When garnet-type Sc2Sr3Ge3O12 is calculated with r2SCAN, the B0 is 128 GPa.